DFT results

crystal, space group, theory, result
terbium cobalt germanide (Tb2Co3Ge5), Ibam, r2SCAN, mean Bader effective charge Q_B of Tb 1.59 e; mean Bader effective charge Q_B of Co -0.40 e; mean Bader effective charge Q_B of Ge -0.40 e
strontium copper fluoride (Sr2CuF6), Cmce, r2SCAN, mean Bader effective charge Q_B of Sr 1.73 e; mean Bader effective charge Q_B of Cu 1.37 e; mean Bader effective charge Q_B of F -0.81 e
BaSr2Al2Sb4, C2/m, r2SCAN+rVV10, mean Bader effective charge Q_B of Ba 1.24 e; mean Bader effective charge Q_B of Sr 1.43 e; mean Bader effective charge Q_B of Al 1.45 e; mean Bader effective charge Q_B of Sb -1.75 e
YAgO, Cmce, r2SCAN, mean Bader effective charge Q_B of Ag -0.63 e; mean Bader effective charge Q_B of Y 2.08 e; mean Bader effective charge Q_B of O -1.45 e
yttrium platinum germanide (Y2Pt6Ge), P-3m1, r2SCAN, mean Bader effective charge Q_B of Y 1.88 e; mean Bader effective charge Q_B of Pt -0.74 e; mean Bader effective charge Q_B of Ge 0.69 e
V5Cr4Co intermetallic, P4/mmm, r2SCAN, mean Bader effective charge Q_B of V 0.55 e; mean Bader effective charge Q_B of Cr -0.44 e; mean Bader effective charge Q_B of Co -1.00 e
strontium gallium arsenide (Sr4GaAs4), P4_2/nmc, r2SCAN+rVV10, mean Bader effective charge Q_B of Sr 1.42 e; mean Bader effective charge Q_B of Ga 0.44 e; mean Bader effective charge Q_B of As -1.53 e
DyMg3, Fm-3m, r2SCAN, mean Bader effective charge Q_B of Dy 0.50 e; mean Bader effective charge Q_B of Mg -0.17 e
CaY5Pd6 intermetallic, Immm, r2SCAN, mean Bader effective charge Q_B of Ca 1.33 e; mean Bader effective charge Q_B of Y 1.65 e; mean Bader effective charge Q_B of Pd -1.60 e
LiBaAuSe2, Cmme, r2SCAN+rVV10, mean Bader effective charge Q_B of Li 0.89 e; mean Bader effective charge Q_B of Ba 1.46 e; mean Bader effective charge Q_B of Au -0.16 e; mean Bader effective charge Q_B of Se -1.09 e
Hf3NiCu2Zn3 intermetallic, P-62m, r2SCAN, mean Bader effective charge Q_B of Hf 1.59 e; mean Bader effective charge Q_B of Ni -0.91 e; mean Bader effective charge Q_B of Cu -1.38 e; mean Bader effective charge Q_B of Zn -0.37 e
La2Pt3Ga intermetallic, Fmmm, r2SCAN, mean Bader effective charge Q_B of La 1.66 e; mean Bader effective charge Q_B of Pt -1.16 e; mean Bader effective charge Q_B of Ga 0.17 e
Sc2Mg2Pd3 intermetallic, R-3m, r2SCAN, mean Bader effective charge Q_B of Sc 1.58 e; mean Bader effective charge Q_B of Mg 1.46 e; mean Bader effective charge Q_B of Pd -2.02 e
ordered Sr0.5Ca0.5Mg3, Amm2, r2SCAN, mean Bader effective charge Q_B of Sr 1.15 e; mean Bader effective charge Q_B of Ca 1.25 e; mean Bader effective charge Q_B of Mg -0.40 e
La3PdGa3Ge2, P-62m, r2SCAN, mean Bader effective charge Q_B of La 1.40 e; mean Bader effective charge Q_B of Pd -1.03 e; mean Bader effective charge Q_B of Ga -0.20 e; mean Bader effective charge Q_B of Ge -1.29 e
Pt4Cu3 intermetallic, R3, r2SCAN, mean Bader effective charge Q_B of Pt -0.28 e; mean Bader effective charge Q_B of Cu 0.37 e
barium ruthenium vanadium oxide (BaRuV2O8), P-3, r2SCAN, mean Bader effective charge Q_B of Ba 1.69 e; mean Bader effective charge Q_B of Ru 2.05 e; mean Bader effective charge Q_B of V 2.24 e; mean Bader effective charge Q_B of O -1.03 e
Mg7Ag intermetallic, I4/mmm, r2SCAN, mean Bader effective charge Q_B of Mg 0.54 e; mean Bader effective charge Q_B of Ag -3.75 e
Ti2Ni5Cu intermetallic, I4/mmm, r2SCAN, mean Bader effective charge Q_B of Ti 1.46 e; mean Bader effective charge Q_B of Ni -0.51 e; mean Bader effective charge Q_B of Cu -0.34 e
YScAs2, P4/mmm, r2SCAN, mean Bader effective charge Q_B of Y 1.80 e; mean Bader effective charge Q_B of Sc 1.71 e; mean Bader effective charge Q_B of As -1.75 e
iron scandium bromide (FeSc4Br5), P4_2/nnm, r2SCAN+rVV10, mean Bader effective charge Q_B of Fe -2.29 e; mean Bader effective charge Q_B of Sc 1.52 e; mean Bader effective charge Q_B of Br -0.75 e
Ti2Ta4C3Sb3, C2/c, r2SCAN, mean Bader effective charge Q_B of Ti 1.48 e; mean Bader effective charge Q_B of Ta 1.45 e; mean Bader effective charge Q_B of C -2.03 e; mean Bader effective charge Q_B of Sb -0.89 e
SrSiTeO6, P-31c, r2SCAN, mean Bader effective charge Q_B of Sr 1.72 e; mean Bader effective charge Q_B of Si 3.31 e; mean Bader effective charge Q_B of Te 3.43 e; mean Bader effective charge Q_B of O -1.41 e
LaPd4Ga2 intermetallic, P4_2/mnm, r2SCAN, mean Bader effective charge Q_B of La 1.58 e; mean Bader effective charge Q_B of Pd -0.53 e; mean Bader effective charge Q_B of Ga 0.27 e
Fe4RhIr3 intermetallic, Pmmm, r2SCAN, mean Bader effective charge Q_B of Fe 0.81 e; mean Bader effective charge Q_B of Rh -0.59 e; mean Bader effective charge Q_B of Ir -0.88 e
Rb2Sn3Cl8, C2/m, r2SCAN+rVV10, mean Bader effective charge Q_B of Rb 0.88 e; mean Bader effective charge Q_B of Sn 1.32 e; mean Bader effective charge Q_B of Cl -0.71 e
ThCuIn intermetallic, F-43m, r2SCAN, mean Bader effective charge Q_B of Th 1.60 e; mean Bader effective charge Q_B of Cu -1.03 e; mean Bader effective charge Q_B of In -0.57 e
indium tin selenide (InSn4Se5), Immm, r2SCAN+rVV10, mean Bader effective charge Q_B of In 0.86 e; mean Bader effective charge Q_B of Sn 0.92 e; mean Bader effective charge Q_B of Se -0.91 e
rubidium calcium lead fluoride (Rb3CaPb2F9), P-3m1, r2SCAN, mean Bader effective charge Q_B of Rb 0.92 e; mean Bader effective charge Q_B of Ca 1.66 e; mean Bader effective charge Q_B of Pb 1.58 e; mean Bader effective charge Q_B of F -0.84 e
francium indium sulfide (FrIn5S8), C2/m, r2SCAN, mean Bader effective charge Q_B of Fr 0.85 e; mean Bader effective charge Q_B of In 1.43 e; mean Bader effective charge Q_B of S -1.00 e
magnesium zirconium arsenide (MgZr2As2), P4/mbm, r2SCAN, mean Bader effective charge Q_B of Mg 1.24 e; mean Bader effective charge Q_B of Zr 1.30 e; mean Bader effective charge Q_B of As -1.92 e
TiNb5Mo6 intermetallic, Immm, r2SCAN, mean Bader effective charge Q_B of Ti 1.17 e; mean Bader effective charge Q_B of Nb 0.54 e; mean Bader effective charge Q_B of Mo -0.64 e